Calculated properties

Task: estimate the r²SCAN+rVV10//rev-vdW-DF2 result for the reaction Ru(Me-amd)2(CO)2* → Ru(Me-amd)(CO)2* + Me-amd* on Ru(0001) precovered with 10.1 H per nm² (1.59 nm² cell, Me-amd: N,N'-dimethylacetamidinate) (remark: the same calculation in rev-vdW-DF2 missed its lab check on clean surfaces' barriers; the search may have missed a lower arrangement of the layer; the clean surface was searched harder than the layer; it binds differently on the clean surface).
Answer: energy of the transition state less that on the clean surface, both relative to the gas 1.20 eV